Crystal, Symmetry, Case, Functional, Remark, Result
PbFCl-type cerium oxychloride, P4/nmm, "neutral V_O defect, 24-atom supercell, referenced to the pure elements", DFT (PBEsol), -, formation energy E_f 6.3 eV
Li4CaAsP, P2/m, -, HSE06 hybrid DFT, -, theoretical band gap E_g 1.6 eV
Sn4PdIr2, R-3m, -, r2SCAN meta-GGA, -, cell volume per atom 21 Å^3/atom
Ni3Sb4O6F6, I-43m, -, HSE06 hybrid DFT, not the ground state, theoretical widest gap in the density of states around E_F 4.159 eV; theoretical E_gap (HOMO-LUMO) 4.159 eV; maximum local spin moment 1.800 Bohr magnetons
Sc5Bi, Cmmm, -, r2SCAN meta-GGA, -, ΔE_f -0.3 eV per atom
LaPd4Zn, Cmmm, "neutral Pd vacancy (8-fold site), 36-atom cell", r2SCAN+SOC, -, average DOS within approximately ±0.4 eV of the Fermi level 0.344 states/eV per atom
InTi5, Amm2, -, TASK, -, average DOS within approximately ±0.4 eV of the Fermi level 1.044 states/eV per atom
(010)-oriented GaInB2As4 surface, P1, 7.4 Å thick film, DFT-LDA, -, EA 4.6 eV
(110)-oriented WHfO4 surface, I4_1md, 9.6 Å thick film, DFT (PBEsol), -, vacuum work function 4.4 eV
AuPO4, C2/c, "Se substituting for O (site 2 of 2), 4.17% Se", DFT (PBEsol), -, cell parameter a 7.514 Å; cell length b 6.468 Å; c-axis lattice parameter 7.630 Å; mean dopant–nearest-neighbour distance 2.198 Å; relative change in mean atomic volume 5.148 %
(100)-oriented AlZn2Y2 surface, P4/mbm, 13.8 Å thick film, HSE06 hybrid DFT, -, vacuum work function 2.9 eV
GaAl3In2N6, Pm, -, r2SCAN meta-GGA, -, harmonic average of the effective mass of holes over crystal directions 1.013 m_e; mixing energy relative to InGa2N3 and InAl2N3 in the Pmn21 structure -4.891 meV/atom
Y6BiSe5, C2/m, -, r2SCAN+SOC, -, average DOS within approximately ±0.4 eV of the Fermi level 0.437 states/eV per atom
CdMgTeSe, Cc, -, DSH, -, theoretical band gap E_g 2.8 eV
La3Sc3As2S, Cm, -, r2SCAN+rVV10, -, ΔE_f -1.2 eV per atom
Cd2Si2AsP3, C2, -, HISS, doubtful: it includes the strain energy of another functional's geometry, mixing energy relative to CdSiP2 and CdSiAs2 in the I-42d structure 3.754 meV/atom